Q: What does B3LYP-D4/C-PCM give for the aqueous cleavage of the Zn-O bond of Zn(OH)(H2O)2-OSn(OH)3 (a cluster model of an oxide of In, Ga, Zn or Sn, such as IGZO or ITO) by H2O2 (keeping its O-O bond) (3 further explicit waters, etchant at 1 mol/L, a path on which the metal first binds the new group) (remark: this method missed its lab check; the metal has fewer neighbors than in many solids, so may react far more easily than its film; the metal may hold too few waters; ωB97M-V's barriers on metals are below measured ones; forms with a further bridge, which can be much lower, were left out)?
A: The Gibbs free energy rise ΔG (25 °C, between the two barrier-defining points of ωB97M-V) is 43.0 kJ mol⁻¹.

Q: What does B3LYP-D4/C-PCM give for the aqueous cleavage of the Si-O bond of Si(OH)3-OPO(OH)2 (a cluster model of phosphosilicate glass) by HF2⁻ with NH4⁺ (3 further explicit waters, etchant at 1 mol/L, its parts already together, associative path) (remark: this method missed its lab check)?
A: The Gibbs free energy rise ΔG (25 °C, between the two barrier-defining points of ωB97M-V) is 43.9 kJ mol⁻¹.

Task: estimate the B3LYP-D4/C-PCM result for the aqueous cleavage of the Mo-N bond of MoO2(OH)-NHMoO2OH (a cluster model of the oxidised surface of a nitride of Mo) by HCl (3 further explicit waters, etchant at 1 mol/L, its parts already together, a path on which the metal first binds the new group) (remark: this method missed its lab check; the metal has fewer neighbors than in many solids, so may react far more easily than its film; the metal may hold too few waters; ωB97M-V's barriers on metals are below measured ones; forms with a further bridge, which can be much lower, were left out).
Answer: Gibbs free energy rise ΔG (25 °C, between the two barrier-defining points of ωB97M-V) -0.1 kJ mol⁻¹

Q: What does B3LYP-D4/C-PCM give for HF-assisted peracetic acid oxidation of the Si–H bond in Si(SiH$_{3}$)F$_{2}$-H in water (Si cluster model) (3 further explicit waters, etchant at 1 mol/L, its parts already together, multistep oxidation) (remark: this method missed its lab check)?
A: The Gibbs free energy rise ΔG (25 °C, between the two barrier-defining points of ωB97M-V) is 57.8 kJ mol⁻¹.

Q: What does B3LYP-D4/C-PCM give for the breaking of the W-O bond in a cluster model of WO$_{3}$, WO$_{2}$(OH)-OWO$_{2}$OH, on reaction with NH$_{3}$ in the aqueous phase (3 further explicit waters, etchant at 1 mol/L, a path on which the metal first binds the new group) (remark: this method missed its lab check; the metal has fewer neighbors than in many solids, so may react far more easily than its film; the metal may hold too few waters; ωB97M-V's barriers on metals are below measured ones; forms with a further bridge, which can be much lower, were left out)?
A: The Gibbs free energy rise ΔG (25 °C, between the two barrier-defining points of ωB97M-V) is 69.1 kJ mol⁻¹.

Task: estimate the B3LYP-D4/C-PCM result for H$_{2}$SO$_{5}$-mediated oxidation of the SiGe model compound SiH$_{2}$(GeH$_{3}$)–H at the Si–H bond in water (3 further explicit waters, etchant at 1 mol/L, its parts already together, one-step oxidation) (remark: this method missed its lab check; B3LYP-D4 and ωB97M-V disagree, so the saddle may be misplaced).
Answer: Gibbs free energy rise ΔG (25 °C, between the two barrier-defining points of ωB97M-V) 102.1 kJ mol⁻¹

Task: estimate the B3LYP-D4/C-PCM result for the solution-phase oxidation by HO$_{2}$⁻ of the Si–Si linkage in Si(OH)$_{3}$–SiH$_{2}$F (a cluster mimicking silicon, with water as solvent) (3 further explicit waters, etchant at 1 mol/L, multistep oxidation) (remark: this method missed its lab check).
Answer: Gibbs free energy rise ΔG (25 °C, between the two barrier-defining points of ωB97M-V) 29.3 kJ mol⁻¹

Task: estimate the B3LYP-D4/C-PCM result for Si-Ge bond oxidation by H$_{2}$O$_{2}$ + HF in water (SiGe, cluster model SiH(GeH$_{3}$)(OH)-GeH$_{3}$) (3 further explicit waters, etchant at 1 mol/L, its parts already together, multistep oxidation) (remark: this method missed its lab check; ωB97M-V's barriers for Ge and SiGe are far above those from measured etch rates).
Answer: Gibbs free energy rise ΔG (25 °C, between the two barrier-defining points of ωB97M-V) 73.8 kJ mol⁻¹

Task: estimate the B3LYP-D4/C-PCM result for the aqueous cleavage of the Y-O bond of Y(OH)2(H2O)-OY(OH)2(H2O) (a cluster model of Y2O3) by F⁻ (3 further explicit waters, etchant at 1 mol/L, a path on which the metal first binds the new group) (remark: this method missed its lab check; rough, as its top isn't a saddle; the metal has fewer neighbors than in many solids, so may react far more easily than its film; the metal may hold too few waters; ωB97M-V's barriers on metals are below measured ones; forms with a further bridge, which can be much lower, were left out).
Answer: Gibbs free energy rise ΔG (25 °C, between the two barrier-defining points of ωB97M-V) 27.7 kJ mol⁻¹

Q: What does B3LYP-D4/C-PCM give for the oxidative attack of H2O2 on the Al–N bond of the AlCl2(H2O)–NH2 cluster model of AlN in water (with 3 extra water molecules treated explicitly, 1 mol L⁻¹ etchant, oxidation via a multistep mechanism) (remark: this method missed its lab check; B3LYP-D4 and ωB97M-V disagree, so the saddle may be misplaced; the metal has fewer neighbors than in many solids, so may react far more easily than its film; the metal may hold too few waters; ωB97M-V's barriers on metals are below measured ones)?
A: The Gibbs free energy rise ΔG (25 °C, between the two barrier-defining points of ωB97M-V) is 127.7 kJ mol⁻¹.

Task: estimate the B3LYP-D4/C-PCM result for Al-O bond breaking by H$_{2}$O$_{2}$(aq), without O-O scission, in Al$_{2}$O$_{3}$ modeled as an Al(OH)$_{2}$(H$_{2}$O)-OAl(OH)$_{2}$(H$_{2}$O) cluster (3 further explicit waters, etchant at 1 mol/L, a path on which the metal first binds the new group) (remark: this method missed its lab check; the metal has fewer neighbors than in many solids, so may react far more easily than its film; the metal may hold too few waters; ωB97M-V's barriers on metals are below measured ones; forms with a further bridge, which can be much lower, were left out).
Answer: Gibbs free energy rise ΔG (25 °C, between the two barrier-defining points of ωB97M-V) 53.2 kJ mol⁻¹

Q: What does B3LYP-D4/C-PCM give for the aqueous cleavage of the Hf-O bond of Hf(OH)3-OHf(OH)3 (a cluster model of HfO2) by acid hydrolysis with H3O⁺ (6 further explicit waters, etchant at 1 mol/L, hydrolysis) (remark: this method missed its lab check; the metal has fewer neighbors than in many solids, so may react far more easily than its film; the metal may hold too few waters; ωB97M-V's barriers on metals are below measured ones; forms with a further bridge, which can be much lower, were left out)?
A: The Gibbs free energy rise ΔG (25 °C, between the two barrier-defining points of ωB97M-V) is 72.3 kJ mol⁻¹.

Task: estimate the B3LYP-D4/C-PCM result for the aqueous cleavage of the Ti-N bond of Ti(OOH)(OH)2-NHTi(OH)3 (a cluster model of titanium nitride in peroxide) by water (3 further explicit waters, in pure water, hydrolysis) (remark: this method missed its lab check; the metal has fewer neighbors than in many solids, so may react far more easily than its film; the metal may hold too few waters; ωB97M-V's barriers on metals are below measured ones; forms with a further bridge, which can be much lower, were left out).
Answer: Gibbs free energy rise ΔG (25 °C, between the two barrier-defining points of ωB97M-V) 6.5 kJ mol⁻¹

Q: What does B3LYP-D4/C-PCM give for the aqueous oxidation of the Si-Si bond of SiH2-SiH2 in the ring SiH2(SiH2)5 (a cluster model of amorphous silicon) by H2O2 (3 further explicit waters, etchant at 1 mol/L, multistep oxidation) (remark: this method missed its lab check)?
A: The Gibbs free energy rise ΔG (25 °C, between the two barrier-defining points of ωB97M-V) is 131.2 kJ mol⁻¹.

Task: estimate the B3LYP-D4/C-PCM result for the aqueous cleavage of the Si-O bond of Si(OH)3-OAs(OH)2 (a cluster model of arsenic-doped oxide) by HF with H3PO4 (3 further explicit waters, etchant at 1 mol/L, its parts already together, associative path) (remark: this method missed its lab check).
Answer: Gibbs free energy rise ΔG (25 °C, between the two barrier-defining points of ωB97M-V) 40.3 kJ mol⁻¹

Task: estimate the B3LYP-D4/C-PCM result for HF$_{2}$⁻-mediated Si-Si bond rupture of SiF$_{3}$-SiH$_{2}$PH$_{2}$ in aqueous solution, a cluster model of n-type (P-doped) Si (3 further explicit waters, etchant at 1 mol/L, associative path) (remark: this method missed its lab check).
Answer: Gibbs free energy rise ΔG (25 °C, between the two barrier-defining points of ωB97M-V) 73.1 kJ mol⁻¹

Q: What does B3LYP-D4/C-PCM give for the aqueous cleavage of the W-O bond of WO2(OH)-OWO2OH (a cluster model of WO3) by F⁻ (no further explicit waters, etchant at 1 mol/L, a path on which the metal first binds the new group) (remark: this method missed its lab check; the metal has fewer neighbors than in many solids, so may react far more easily than its film; the metal may hold too few waters; with so few waters the barrier may be far off; ωB97M-V's barriers on metals are below measured ones; forms with a further bridge, which can be much lower, were left out)?
A: The Gibbs free energy rise ΔG (25 °C, between the two barrier-defining points of ωB97M-V) is 30.2 kJ mol⁻¹.

Task: estimate the B3LYP-D4/C-PCM result for Si–Sb bond rupture of SiF$_{3}$–SbH$_{2}$, a Si:Sb cluster model, by water-solvated HF$_{2}$⁻ (3 further explicit waters, etchant at 1 mol/L, associative path) (remark: this method missed its lab check).
Answer: Gibbs free energy rise ΔG (25 °C, between the two barrier-defining points of ωB97M-V) 33.6 kJ mol⁻¹

Q: What does B3LYP-D4/C-PCM give for oxidative attack by H$_{2}$SO$_{5}$ on the Si–H bond of SiH$_{3}$-H in water (3 further explicit waters, etchant at 1 mol/L, its parts already together, one-step oxidation) (remark: this method missed its lab check; B3LYP-D4 and ωB97M-V disagree, so the saddle may be misplaced)?
A: The Gibbs free energy rise ΔG (25 °C, between the two barrier-defining points of ωB97M-V) is 112.4 kJ mol⁻¹.

Q: What does B3LYP-D4/C-PCM give for the aqueous cleavage of the W-O bond of WO2(OH)-OWO2OH (a cluster model of WO3) by water (4 further explicit waters, in pure water, hydrolysis) (remark: this method missed its lab check; the metal has fewer neighbors than in many solids, so may react far more easily than its film; the metal may hold too few waters; ωB97M-V's barriers on metals are below measured ones; forms with a further bridge, which can be much lower, were left out)?
A: The Gibbs free energy rise ΔG (25 °C, between the two barrier-defining points of ωB97M-V) is 44.7 kJ mol⁻¹.

Task: estimate the B3LYP-D4/C-PCM result for aqueous hydrolysis of the Si-O bond joining Si(OH)$_{3}$ and OSi(CH$_{3}$)$_{3}$ in a silylated-oxide or low-k-film cluster model, with water as the only reagent (3 further explicit waters, in pure water, associative path) (remark: this method missed its lab check).
Answer: Gibbs free energy rise ΔG (25 °C, between the two barrier-defining points of ωB97M-V) 104.7 kJ mol⁻¹

Q: What does B3LYP-D4/C-PCM give for the breaking of the Hf-O bond in a cluster model of HfO$_{2}$, Hf(OH)$_{3}$-OHf(OH)$_{3}$, on reaction with H$_{3}$PO$_{4}$ in the aqueous phase (no further explicit waters, etchant at 1 mol/L, a path on which the metal first binds the new group) (remark: this method missed its lab check; the metal has fewer neighbors than in many solids, so may react far more easily than its film; the metal may hold too few waters; ωB97M-V's barriers on metals are below measured ones; forms with a further bridge, which can be much lower, were left out)?
A: The Gibbs free energy rise ΔG (25 °C, between the two barrier-defining points of ωB97M-V) is 62.1 kJ mol⁻¹.

Q: What does B3LYP-D4/C-PCM give for In–P bond oxidation in In(OH)$_{2}$(H$_{2}$O)-PH$_{2}$ (InP cluster model) by aqueous Br$_{2}$ (3 further explicit waters, etchant at 1 mol/L, multistep oxidation) (remark: this method missed its lab check; rough, as its top isn't a saddle; the metal has fewer neighbors than in many solids, so may react far more easily than its film; the metal may hold too few waters; ωB97M-V's barriers on metals are below measured ones)?
A: The Gibbs free energy rise ΔG (25 °C, between the two barrier-defining points of ωB97M-V) is 14.4 kJ mol⁻¹.

Q: What does B3LYP-D4/C-PCM give for the aqueous cleavage of the Ge-O bond of Ge(GeH3)2(OH)-OGeH3 (a cluster model of germanium's native oxide) by F⁻ (3 further explicit waters, etchant at 1 mol/L, associative path) (remark: this method missed its lab check)?
A: The Gibbs free energy rise ΔG (25 °C, between the two barrier-defining points of ωB97M-V) is 75.4 kJ mol⁻¹.

Task: estimate the B3LYP-D4/C-PCM result for the aqueous cleavage of the Si-Ge bond of SiH2-Ge on an edge of a ten-atom cage cut from silicon and capped with H, as on a (100) face, with Si elsewhere (a cluster model of SiGe) by HF2⁻ (3 further explicit waters, etchant at 1 mol/L, associative path) (remark: this method missed its lab check; rough, as its top isn't a saddle; ωB97M-V's barriers for Ge and SiGe are far above those from measured etch rates).
Answer: Gibbs free energy rise ΔG (25 °C, between the two barrier-defining points of ωB97M-V) 97.3 kJ mol⁻¹

Q: What does B3LYP-D4/C-PCM give for the aqueous cleavage of the Si-N bond of Si(NH2)F2-NHSiH3 (a cluster model of silicon nitride) by two HF (3 further explicit waters, etchant at 1 mol/L, its parts already together, associative path) (remark: this method missed its lab check; probably overstates the barrier, as another protonated group would leave first; rough, as its top isn't a saddle; ωB97M-V's Si-N barriers are far below those from measured etch rates)?
A: The Gibbs free energy rise ΔG (25 °C, between the two barrier-defining points of ωB97M-V) is 54.3 kJ mol⁻¹.

Q: What does B3LYP-D4/C-PCM give for the aqueous cleavage of the Si-N bond of SiCl(OH)2-NHSiH3 (a cluster model of nitride with leftover Cl) by F⁻ with NH4⁺ (3 further explicit waters, etchant at 1 mol/L, its parts already together, associative path) (remark: this method missed its lab check; ωB97M-V's Si-N barriers are far below those from measured etch rates)?
A: The Gibbs free energy rise ΔG (25 °C, between the two barrier-defining points of ωB97M-V) is 57.6 kJ mol⁻¹.

Q: What does B3LYP-D4/C-PCM give for the solution-phase oxidation by HO$_{2}$⁻ of the Si–Si linkage in SiH$_{2}$(SiH$_{3}$)–SiH$_{3}$ (a cluster mimicking silicon, with water as solvent) (4 further explicit waters, etchant at 1 mol/L, multistep oxidation) (remark: this method missed its lab check)?
A: The Gibbs free energy rise ΔG (25 °C, between the two barrier-defining points of ωB97M-V) is 65.1 kJ mol⁻¹.

Q: What does B3LYP-D4/C-PCM give for the aqueous cleavage of the Ge-Si bond of Ge(OH)2-Si on an edge of a ten-atom cage cut from silicon and capped with H, as on a (100) face, with Si elsewhere (a cluster model of SiGe) by F⁻ (3 further explicit waters, etchant at 1 mol/L, associative path) (remark: this method missed its lab check; ωB97M-V's barriers for Ge and SiGe are far above those from measured etch rates)?
A: The Gibbs free energy rise ΔG (25 °C, between the two barrier-defining points of ωB97M-V) is 126.6 kJ mol⁻¹.

Task: estimate the B3LYP-D4/C-PCM result for the aqueous cleavage of the Si-H bond of Si(SiH3)F2-H (a cluster model of silicon) by water (helped by H3PO4) (3 further explicit waters, etchant at 1 mol/L, associative path) (remark: this method missed its lab check).
Answer: Gibbs free energy rise ΔG (25 °C, between the two barrier-defining points of ωB97M-V) 75.3 kJ mol⁻¹

Q: What does B3LYP-D4/C-PCM give for the SiF$_{2}$-Si + NH$_{2}$O⁻ reaction in water (Si–Si cleavage, (100)-like edge of the H-capped Si10 cage) (3 further explicit waters, etchant at 1 mol/L, associative path) (remark: this method missed its lab check)?
A: The Gibbs free energy rise ΔG (25 °C, between the two barrier-defining points of ωB97M-V) is 42.0 kJ mol⁻¹.

Q: What does B3LYP-D4/C-PCM give for Ge-O bond breaking by H$_{2}$O$_{2}$(aq), without O-O scission, in SiGe modeled as a Ge(SiH$_{3}$)$_{3}$-OH cluster (3 further explicit waters, etchant at 1 mol/L, direct path with no adduct) (remark: this method missed its lab check)?
A: The Gibbs free energy rise ΔG (25 °C, between the two barrier-defining points of ωB97M-V) is 98.7 kJ mol⁻¹.